A 2D form of ordered InSe0.75S0.25 (+1.6% biaxial strain in its plane) was studied in HSE06@PBE (remark: doubtful), where its ionization potential equals 6.33 eV. Within PBE+D3, a 2D form of BiSbS3 is found to have an ionization potential of 6.06 eV. A 2D form of ordered Ge2PBr0.5Cl0.5 was studied in DFT (LDA) (remark: doubtful), where its ionization potential equals 5.60 eV. Within RPBE, a 2D form of vanadium ditelluride (VTe2) (on the lattice of MoTe2) is found to have an ionization potential of 4.91 eV. Within rSCAN, a 2D form of GST124 (GeSb2Te4) (+2% uniaxial strain along a shortest lattice vector) (remark: doubtful) is found to have an ionization potential of 4.78 eV. A 2D form of Bi2Sb4Te9 (-1% biaxial strain in its plane) was studied in DFT-PBE, where its ionization potential equals 5.05 eV. A sheet of GeBiSbTe4 was studied in DFT-PBEsol (remark: doubtful), where its ionization potential equals 4.66 eV. Within DFT-PBE, a 2D form of SnSSe (remark: doubtful) is found to have an ionization potential of 6.50 eV.